First-principles data

[r²SCAN] amorphous Ga₂O₃, Ga atom (with a share of the trapped electrons; neighbours O at 1.89, 1.90 and 1.90 Å; nearest metal Ga at 2.45 Å; 1.54 Å from the defect) at an O vacancy holding one H (charge -1; as H on metal; the missing O was bonded to 3 Ga; nearest metals Ga at 1.5 Å, Ga at 1.7 Å, Ga at 2.0 Å, Ga at 3.1 Å and Ga at 3.3 Å) (remark: a learned potential made the glass; metals trap two of the electrons): change in atomic-sphere s occupancy Δns (same atom, with the defect minus without) = 0.11
[r²SCAN] a-GaZnO (Ga:Zn = 1:1), Zn atom (with a share of the trapped electrons; neighbours O at 1.85 and 2.19 Å; nearest metal Ga at 2.41 Å; 3.82 Å from the defect) at interstitial H (charge -1; as a hydroxyl; nearest metals Zn at 2.4 Å, Ga at 2.5 Å, Ga at 2.6 Å, Zn at 2.7 Å and Ga at 3.0 Å) (remark: a learned potential made the glass; metals trap two of the electrons; includes a lasting rearrangement of the glass): change in atomic-sphere s occupancy Δns (same atom, with the defect minus without) = 0.10
[r²SCAN] a-InGaO (In:Ga = 1:1), Ga atom (with a share of the trapped electrons; neighbours O at 1.87, 1.97 and 2.04 Å; nearest metal Ga at 2.54 Å; 3.99 Å from the defect) at an O vacancy holding one H (charge -1; as H on metal; the missing O was bonded to 2 In and 2 Ga; nearest metals Ga at 1.9 Å, In at 2.1 Å, In at 2.2 Å, Ga at 2.3 Å and Ga at 3.6 Å) (remark: a learned potential made the glass; metals trap two of the electrons, and in HSE06 such forms are almost never as stable as charge +1): change in atomic-sphere s occupancy Δns (same atom, with the defect minus without) = 0.16
[r²SCAN] non-crystalline In–Ga–Zn oxide with [In]:[Ga]:[Zn] = 1:4:1, Ga atom (with a share of the trapped electrons; neighbours O at 1.85, 1.86 and 1.89 Å; nearest metal In at 2.53 Å; 3.61 Å from the defect) at interstitial H (charge -1; as a hydroxyl; nearest metals Ga at 2.5 Å, Ga at 2.7 Å, In at 2.7 Å, In at 2.7 Å and Zn at 2.8 Å) (remark: a learned potential made the glass; metals trap two of the electrons, and in HSE06 such forms are almost never as stable as charge +1; includes a lasting rearrangement of the glass): change in atomic-sphere s occupancy Δns (same atom, with the defect minus without) = 0.07
[r²SCAN] a-GaZnO (Ga:Zn = 1:5), Zn atom (with a share of the trapped electrons; neighbours O at 1.96 and 2.00 Å; H at 2.09 Å; nearest metal Zn at 2.46 Å; 1.55 Å from the defect) at an O vacancy holding one H (charge -1; as H on metal; the missing O was bonded to 4 Zn; nearest metals Zn at 1.6 Å, Zn at 1.8 Å, Zn at 2.1 Å, Zn at 2.3 Å and Zn at 3.1 Å) (remark: a learned potential made the glass; it may ionize in a larger cell; metals trap two of the electrons, and in HSE06 such forms are almost never as stable as charge +1): change in atomic-sphere s occupancy Δns (same atom, with the defect minus without) = 0.08
[r²SCAN] amorphous In-Ga-Zn oxide (In:Ga:Zn = 3:1:2), In atom (with a share of the trapped electrons; neighbours O at 2.03, 2.13, 2.13, 2.30 and 2.40 Å; nearest metal In at 2.90 Å; 2.17 Å from the defect) at an O vacancy (charge 0; the missing O was bonded to 4 In; nearest metals In at 2.0 Å, In at 2.1 Å, In at 2.2 Å, In at 2.6 Å and Ga at 3.5 Å) (remark: a learned potential made the glass; includes a lasting rearrangement of the glass): change in atomic-sphere s occupancy Δns (same atom, with the defect minus without) = 0.07
[r²SCAN] a-InZnO (In:Zn = 1:2), Zn atom (with a share of the trapped electrons; neighbours O at 1.90, 1.93, 1.96 and 2.20 Å; nearest metal Zn at 2.92 Å; 2.23 Å from the defect) at an O vacancy (charge 0; the missing O was bonded to 2 In and 2 Zn; nearest metals Zn at 2.1 Å, Zn at 2.2 Å, In at 2.3 Å, In at 2.6 Å and Zn at 3.3 Å) (remark: a learned potential made the glass): change in atomic-sphere s occupancy Δns (same atom, with the defect minus without) = 0.04
[r²SCAN] a-InZnO (In:Zn = 1:3), In atom (with a share of the trapped electrons; neighbours O at 2.08, 2.09 and 2.17 Å; nearest metal In at 3.04 Å; 1.5 Å from the defect) at an O vacancy (charge 0; the missing O was bonded to 2 In and 2 Zn; nearest metals In at 1.5 Å, In at 2.0 Å, Zn at 2.5 Å, Zn at 2.9 Å and Zn at 3.0 Å) (remark: a learned potential made the glass; includes a lasting rearrangement of the glass): change in atomic-sphere s occupancy Δns (same atom, with the defect minus without) = 0.13
[r²SCAN] non-crystalline In–Ga–Zn oxide with [In]:[Ga]:[Zn] = 1:2:1, Zn atom (with a share of the trapped electrons; neighbours O at 1.97, 2.05 and 2.08 Å; nearest metal Ga at 2.48 Å; 2.02 Å from the defect) at an O vacancy (charge 0; the missing O was bonded to 2 Ga and 2 Zn; nearest metals Ga at 1.3 Å, Zn at 1.8 Å, Zn at 2.0 Å, Ga at 2.4 Å and Ga at 3.2 Å) (remark: a learned potential made the glass; includes a lasting rearrangement of the glass): change in atomic-sphere s occupancy Δns (same atom, with the defect minus without) = 0.06
[r²SCAN] amorphous In-Ga-Zn oxide (In:Ga:Zn = 3:1:1), Zn atom (with a share of the trapped electrons; neighbours O at 1.91, 1.97 and 2.05 Å; nearest metal In at 2.52 Å; 4.36 Å from the defect) at interstitial H (charge -1; as a hydroxyl; nearest metals In at 2.4 Å, In at 2.7 Å, In at 2.7 Å, In at 3.0 Å and Ga at 3.2 Å) (remark: a learned potential made the glass; the structure isn't a minimum in HSE06; it may ionize in a larger cell; metals trap two of the electrons, and in HSE06 such forms are almost never as stable as charge +1): change in atomic-sphere s occupancy Δns (same atom, with the defect minus without) = 0.10
[r²SCAN] non-crystalline In–Ga–Zn oxide with [In]:[Ga]:[Zn] = 2:1:3, Ga atom (with a share of the trapped electrons; neighbours O at 1.87, 1.88 and 1.92 Å; nearest metal Zn at 2.39 Å; 3.56 Å from the defect) at an O vacancy holding one H (charge -1; as H on metal; the missing O was bonded to 1 In and 3 Zn; nearest metals Zn at 2.0 Å, Zn at 2.2 Å, In at 2.2 Å, Zn at 2.4 Å and Zn at 3.2 Å) (remark: a learned potential made the glass; it may ionize in a larger cell; metals trap two of the electrons, and in HSE06 such forms are almost never as stable as charge +1): change in atomic-sphere s occupancy Δns (same atom, with the defect minus without) = 0.11
[r²SCAN] amorphous In-Ga-Zn oxide (In:Ga:Zn = 4:1:1), In atom (with a share of the trapped electrons; neighbours O at 2.10, 2.14 and 2.15 Å; nearest metal Zn at 2.63 Å; 2.47 Å from the defect) at interstitial H (charge -1; as a hydroxyl; nearest metals Zn at 2.4 Å, In at 2.5 Å, Zn at 2.7 Å, In at 2.8 Å and In at 3.0 Å) (remark: a learned potential made the glass; it may ionize in a larger cell; metals trap two of the electrons, and in HSE06 such forms are almost never as stable as charge +1): change in atomic-sphere s occupancy Δns (same atom, with the defect minus without) = 0.21
[r²SCAN] amorphous In-Zn oxide (In:Zn = 2:1), In atom (with a share of the trapped electrons; neighbours O at 2.09, 2.20, 2.20 and 2.46 Å; nearest metal In at 3.13 Å; 1.71 Å from the defect) at an O vacancy (charge 0; the missing O was bonded to 3 In and 1 Zn; nearest metals In at 1.7 Å, In at 2.2 Å, Zn at 2.3 Å, In at 2.7 Å and Zn at 3.4 Å) (remark: a learned potential made the glass; it may ionize in a larger cell): change in atomic-sphere s occupancy Δns (same atom, with the defect minus without) = 0.14
[r²SCAN] a-InZnO (In:Zn = 5:1), In atom (with a share of the trapped electrons; neighbours O at 2.18, 2.25, 2.28, 2.30 and 2.41 Å; nearest metal In at 3.14 Å; 1.65 Å from the defect) at an O vacancy (charge 0; the missing O was bonded to 3 In; nearest metals In at 1.7 Å, In at 1.8 Å, In at 2.1 Å, In at 3.5 Å and In at 3.8 Å) (remark: a learned potential made the glass; it may ionize in a larger cell): change in atomic-sphere s occupancy Δns (same atom, with the defect minus without) = 0.07
[r²SCAN] non-crystalline In–Ga–Zn oxide with [In]:[Ga]:[Zn] = 5:1:6, In atom (with a share of the trapped electrons; neighbours O at 2.10, 2.29 and 2.31 Å; nearest metal In at 3.26 Å; 1.68 Å from the defect) at an O vacancy with one H 3.2 Å away (charge -1; as H on metal; the missing O was bonded to 1 In, 1 Ga and 1 Zn; the metals nearest to the vacant site are In at 1.7 Å, In at 2.0 Å, In at 2.3 Å, Zn at 2.3 Å and Zn at 3.7 Å) (remark: a learned potential made the glass; the structure isn't a minimum in HSE06; metals trap two of the electrons, and in HSE06 such forms are almost never as stable as charge +1): change in atomic-sphere s occupancy Δns (same atom, with the defect minus without) = 0.14
[r²SCAN] a-GaZnO (Ga:Zn = 2:1), Ga atom (with a share of the trapped electrons; neighbours O at 1.85, 1.92 and 1.97 Å; nearest metal Ga at 2.37 Å; 1.68 Å from the defect) at an O vacancy (charge 0; the missing O was bonded to 3 Ga; nearest metals Ga at 1.6 Å, Ga at 1.7 Å, Zn at 3.4 Å, Zn at 3.4 Å and Ga at 3.5 Å) (remark: a learned potential made the glass; includes a lasting rearrangement of the glass): change in atomic-sphere s occupancy Δns (same atom, with the defect minus without) = 0.12
[r²SCAN] non-crystalline In–Ga–Zn oxide with [In]:[Ga]:[Zn] = 10:1:1, In atom (with a share of the trapped electrons; neighbours O at 2.15, 2.16, 2.17 and 2.39 Å; nearest metal In at 2.96 Å; 2.18 Å from the defect) at an O vacancy holding one H (charge -1; as H on metal; the missing O was bonded to 3 In; nearest metals In at 1.8 Å, In at 2.2 Å, In at 2.2 Å, In at 2.9 Å and In at 3.6 Å) (remark: a learned potential made the glass; it may ionize in a larger cell; metals trap two of the electrons, and in HSE06 such forms are almost never as stable as charge +1): change in atomic-sphere s occupancy Δns (same atom, with the defect minus without) = 0.12
[r²SCAN] amorphous In-Ga-Zn oxide (In:Ga:Zn = 1:3:2), Ga atom (with a share of the trapped electrons; neighbours O at 1.83, 1.86 and 1.94 Å; nearest metal Ga at 2.39 Å; 1.69 Å from the defect) at an O vacancy (charge 0; the missing O was bonded to 2 Ga and 1 Zn; nearest metals Ga at 1.7 Å, Ga at 1.7 Å, Zn at 2.8 Å, Ga at 3.2 Å and Ga at 3.3 Å) (remark: a learned potential made the glass): change in atomic-sphere s occupancy Δns (same atom, with the defect minus without) = 0.08
[r²SCAN] amorphous InGaZnO4 (cooled at 3 K/ps), In atom (with a share of the trapped electrons; neighbours O at 2.12, 2.22, 2.27 and 2.33 Å; nearest metal In at 2.86 Å; 1.78 Å from the defect) at an O vacancy holding one H (charge -1; as H on metal; the missing O was bonded to 2 In and 1 Zn; nearest metals In at 1.8 Å, In at 1.9 Å, Zn at 2.2 Å, Ga at 3.3 Å and Zn at 3.5 Å) (remark: a learned potential made the glass; it may ionize in a larger cell; metals trap two of the electrons, and in HSE06 such forms are almost never as stable as charge +1): change in atomic-sphere s occupancy Δns (same atom, with the defect minus without) = 0.13
[r²SCAN] a-InZnO (In:Zn = 1:5), Zn atom (with a share of the trapped electrons; neighbours O at 1.90, 2.10 and 2.14 Å; nearest metal Zn at 2.44 Å; 2.01 Å from the defect) at an O vacancy (charge 0; the missing O was bonded to 1 In and 3 Zn; nearest metals Zn at 1.5 Å, Zn at 2.0 Å, Zn at 2.4 Å, In at 2.5 Å and Zn at 3.1 Å) (remark: a learned potential made the glass): change in atomic-sphere s occupancy Δns (same atom, with the defect minus without) = 0.07
[r²SCAN] a-InGaO (In:Ga = 1:5), Ga atom (with a share of the trapped electrons; neighbours O at 1.87, 1.88 and 1.93 Å; nearest metal Ga at 2.41 Å; 3.5 Å from the defect) at interstitial H (charge -1; as a hydroxyl; nearest metals Ga at 2.3 Å, Ga at 2.5 Å, Ga at 2.6 Å, Ga at 2.7 Å and Ga at 2.9 Å) (remark: a learned potential made the glass; metals trap two of the electrons, and in HSE06 such forms are almost never as stable as charge +1; includes a lasting rearrangement of the glass): change in atomic-sphere s occupancy Δns (same atom, with the defect minus without) = 0.10
[r²SCAN] non-crystalline In–Ga–Zn oxide with [In]:[Ga]:[Zn] = 1:1:4, Zn atom (with a share of the trapped electrons; neighbours O at 1.97, 2.09 and 2.11 Å; nearest metal Zn at 2.42 Å; 1.53 Å from the defect) at an O vacancy with one H 4.2 Å away (charge -1; as H on metal; the missing O was bonded to 4 Zn; the metals nearest to the vacant site are Zn at 1.5 Å, Zn at 1.7 Å, In at 2.1 Å, Zn at 2.7 Å and Zn at 3.3 Å) (remark: a learned potential made the glass; it may ionize in a larger cell; metals trap two of the electrons, and in HSE06 such forms are almost never as stable as charge +1): change in atomic-sphere s occupancy Δns (same atom, with the defect minus without) = 0.08